DFT results

| crystal | symmetry | system | functional | remark | result |
|---|---|---|---|---|---|
| Rh(111) slab, initially bare, with H surface coverage of 24.1 atoms per square nanometre | - | 0.75 nm² surface cell | r2SCAN+rVV10 | a rebuilt layer, which a real surface needn't reach; r2SCAN+rVV10's magnetism here may be an artefact; this method missed its lab check on level shifts | electron work function 5.03 eV; Δφ vs. the unmodified surface -0.21 eV |
| initially bare Ir(111), after adsorbing 11.8 H per nm² | - | 0.76 nm² cell | RPBE//r2SCAN+rVV10 | r2SCAN+rVV10 missed its lab check on level shifts | electron work function 5.29 eV; Δφ vs. the unmodified surface -0.07 eV |
| ethylcyclopentadienyl adlayer on the mixed Co/Si-terminated CoSi$_{2}$(110) surface | - | surface cell area 1.21 nm² | rev-vdW-DF2 | lies above a mixture of thinner and denser layers in rev-vdW-DF2 | eΦ at an adsorbate coverage of 4.1 per nm² 3.71 eV; average net Bader charge on each adsorbate at 4.1 nm^-2 -0.59 e |
| Ti | P6$_{3}$/mmc, #194 | freestanding (10$\bar{1}$1) thin film (t = 1.78 nm), 16 atomic layers, Ti termination top and bottom, bulk-truncated d$_{12}$ = 0.37 Å | PBEsol on rescaled r2SCAN geometries | this method missed its lab check on elements' work functions | Φ 4.20 eV |
| Pt$_{2}$Al$_{3}$ | P$\bar{3}$m1, #164 | freestanding [0001]-oriented nanowire, 0.44 nm in diameter,, Al$_{3}$Pt$_{2}$ per period, 5 atoms in total | PBEsol on rescaled r2SCAN geometries | this method missed its lab check on elements' work functions | Φ 4.38 eV |
| Cu$_{2}$Al$_{3}$ | P$\bar{3}$m1, #164 | freestanding (11$\bar{2}$0) thin film (t = 0.2 nm), 1 monolayer | r²SCAN | this method missed its lab check on elements' work functions | Φ 4.40 eV |
| Ta$_{2}$Si | I4/mcm, #140 | freestanding [100]-oriented nanowire, 0.83 nm in diameter,, Ta$_{14}$Si$_{7}$ per period, 21 atoms in total | RPBE on rescaled r2SCAN geometries | this method missed its lab check on elements' work functions | Φ 3.57 eV |
| Os | P6$_{3}$/mmc, #194 | freestanding (0001) thin film (t = 0.65 nm), 3-atomic-layer slab, ordered N adsorption on the top side at a coverage of 7.7 × 10¹⁴ atoms/cm² | r²SCAN | this method missed its lab check on elements' work functions | mean work function φ (upper and lower surfaces) 5.70 eV |
| Au(111) slab, initially bare, with Cl surface coverage of 6.9 atoms per square nanometre | - | 0.87 nm² surface cell | RPBE//r2SCAN+rVV10 | a rebuilt layer, which a real surface needn't reach; r2SCAN+rVV10 missed its lab check on level shifts | electron work function 5.89 eV; Δφ vs. the unmodified surface 0.90 eV |
| AuAl2 | Fm-3m | free-standing 0.5 nm thick (100) film, 3 atomic layers, both faces Al-terminated | r²SCAN | this method missed its lab check on elements' work functions | Φ 4.30 eV |
| TiSi$_{2}$ | Fddd, #70 | freestanding (001) thin film (t = 2.98 nm), thickness of 14 atomic layers, top surface covered by an ordered layer of adsorbed hydrogen at 5.1 atoms nm⁻², lattice parameters ordered a < b < c | PBEsol on rescaled r2SCAN geometries | this method missed its lab check on elements' work functions | mean work function φ (upper and lower surfaces) 3.84 eV |
| Pt$_{2}$Si | I4/mmm, #139 | freestanding [110]-oriented nanowire, 0.8 nm in diameter,, Pt$_{12}$Si$_{6}$ per period, 18 atoms in total | PBEsol on rescaled r2SCAN geometries | this method missed its lab check on elements' work functions | Φ 5.02 eV |
| MoP | P$\bar{6}$m2, #187 | freestanding (0001) thin film (t = 3.02 nm), 19 atomic layers, Mo-terminated on both sides, ordered O adlayer of 5.5 atoms/nm² on the top surface | r²SCAN | this method missed its lab check on elements' work functions | mean work function φ (upper and lower surfaces) 4.49 eV |
| NiSi | Pnma, #62 | freestanding (010) thin film (t = 3 nm), 18-atomic-layer slab, ordered H adsorption on the top side at a coverage of 3.5 × 10¹⁴ atoms/cm² | RPBE on rescaled r2SCAN geometries | this method missed its lab check on elements' work functions | mean work function φ (upper and lower surfaces) 4.63 eV |
| TaAs | I4$_{1}$md, #109 | freestanding (001) thin film (t = 0.59 nm), thickness: 4 atomic layers, termination: asymmetric (Ta on top), adsorbate: H (ordered, top side only), coverage: 8.4 atoms/nm² | RPBE on rescaled r2SCAN geometries | this method missed its lab check on elements' work functions | mean work function φ (upper and lower surfaces) 4.98 eV |
| TiN | Fm$\bar{3}$m, #225 | freestanding (100) thin film (t = 5.08 nm), 24-layer slab | r²SCAN | this method missed its lab check on elements' work functions | Φ 2.80 eV |
| adsorbed layer of CH$_{3}$ on Al-terminated Ni$_{2}$Al$_{3}$(10$\bar{1}$1) | - | surface cell area 1.21 nm² | rev-vdW-DF2 | - | eΦ at an adsorbate coverage of 8.3 per nm² 4.82 eV; average net Bader charge on each adsorbate at 8.3 nm^-2 -0.70 e; eΦ at an adsorbate coverage of 9.1 per nm² 4.58 eV; average net Bader charge on each adsorbate at 9.1 nm^-2 -0.71 e; eΦ at an adsorbate coverage of 9.9 per nm² 4.61 eV; average net Bader charge on each adsorbate at 9.9 nm^-2 -0.71 e |
| initially bare W(110), after adsorbing 14.2 Br per nm² | - | 0.85 nm² cell | r2SCAN+rVV10 | a rebuilt layer, which a real surface needn't reach; this method missed its lab check on level shifts | electron work function 5.33 eV; Δφ vs. the unmodified surface 0.40 eV |
| Ta$_{2}$N | P$\bar{3}$m1, #164 | freestanding [0001]-oriented nanowire, 1.02 nm in diameter,, Ta$_{20}$N$_{10}$ per period, 30 atoms in total | r²SCAN | this method missed its lab check on elements' work functions; magnetic here, unlike the bulk, perhaps spuriously | Φ 3.89 eV |
| adlayer of Me-amd on Al/Cu-terminated η2-CuAl(001) (axes b < c < a) | - | 1.48 nm² cell, Me-amd: N,N'-dimethylacetamidinate | rev-vdW-DF2 | - | eΦ at an adsorbate coverage of 0.7 per nm² 3.32 eV; average net Bader charge on each adsorbate at 0.7 nm^-2 -0.94 e; eΦ at an adsorbate coverage of 1.4 per nm² 2.82 eV; average net Bader charge on each adsorbate at 1.4 nm^-2 -0.96 e; eΦ at an adsorbate coverage of 2.0 per nm² 2.44 eV; average net Bader charge on each adsorbate at 2.0 nm^-2 -0.98 e |
| HfSi$_{2}$ | Cmcm, #63 | freestanding [100]-oriented nanowire, 0.92 nm in diameter,, Hf$_{5}$Si$_{10}$ per period, 15 atoms in total | PBEsol on rescaled r2SCAN geometries | this method missed its lab check on elements' work functions; partly reconstructed from the ideal cut | Φ 3.99 eV |
| Mo(100) slab, initially bare, with Br surface coverage of 7.6 atoms per square nanometre | - | 0.79 nm² surface cell | rev-vdW-DF2//r2SCAN+rVV10 | r2SCAN+rVV10 missed its lab check on level shifts; r2SCAN+rVV10's magnetism here may be an artefact | electron work function 4.68 eV; Δφ vs. the unmodified surface 0.32 eV |
| HfN | Fm-3m | free-standing 0.68 nm thick (100) film, 3 atomic layers | RPBE on rescaled r2SCAN geometries | this method missed its lab check on elements' work functions | Φ 2.17 eV |
| Ru(10$\bar{1}$0) slab, initially bare, with I surface coverage of 8.7 atoms per square nanometre | - | 0.92 nm² surface cell | r2SCAN+rVV10 | its electronic state is in doubt; r2SCAN+rVV10's magnetism here may be an artefact; this method missed its lab check on level shifts | electron work function 4.96 eV; Δφ vs. the unmodified surface 0.10 eV |